At the GGA-PBEsol level, IrNiCuAl (space group F-43m) shows a cell volume per atom of 12.3 Å3/atom.

According to GGA-PBEsol, RhSn4 (space group Ccce) has a cell volume per atom of 22.7 Å3/atom.

According to r2SCAN+D3(BJ)-ATM, CdHgZn2Te4 (space group Cm, No. 8) has a cell volume per atom of 31.4 Å3/atom.

According to GGA-PBEsol, Cu3Ga8Ge4 (space group C2, No. 5) has a cell volume per atom of 16.6 Å3/atom.

At the r²SCAN level, LaYSi2O7 (space group C2, No. 5) shows a cell volume per atom of 13.7 Å3/atom.

At the GGA-PBEsol level, Tl2CSe2S (space group Cc, No. 9) shows a cell volume per atom of 25.0 Å3/atom.

At the SevenNet-0 (machine-learned potential) level, SrPtCuAl5 (space group Imm2, No. 44) shows a cell volume per atom of 18.5 Å3/atom.

According to r2SCAN+D3(BJ), Nb5Se2 (space group I4/mmm, No. 139) has a cell volume per atom of 18.6 Å3/atom.